Within r²SCAN+rVV10, La4H11 (I4/mmm) is found to have a highest plasma frequency of 2.37 eV and a ratio of the highest to the middle plasma frequency of 1.1.
Within r²SCAN+rVV10, NiBi6Br (C2/m, #12) is found to have a highest plasma frequency of 3.72 eV and a ratio of the highest to the middle plasma frequency of 2.8.
Within r²SCAN+rVV10, PbLaYO2 (C2/m, #12) is found to have a highest plasma frequency of 5.83 eV and a ratio of the highest to the middle plasma frequency of 4.0.
Within r²SCAN+rVV10, TaS3 (P21/m) is found to have a highest plasma frequency of 8.15 eV and a ratio of the highest to the middle plasma frequency of 2.4.
Within r²SCAN+rVV10, neodymium tetraboride (P4/mbm, #127) is found to have a highest plasma frequency of 3.55 eV and a ratio of the highest to the middle plasma frequency of 1.3.
Sc4CI4Cl (C2/m, #12) was studied in r²SCAN+rVV10, where its highest plasma frequency equals 2.59 eV and its ratio of the highest to the middle plasma frequency equals 2.5.
Within r²SCAN+rVV10, Y5Ir3 (P63/mcm) is found to have a highest plasma frequency of 2.34 eV and a ratio of the highest to the middle plasma frequency of 1.2.
Within r²SCAN+rVV10, TaPtTe5 (Cmcm) is found to have a highest plasma frequency of 4.22 eV and a ratio of the highest to the middle plasma frequency of 1.4.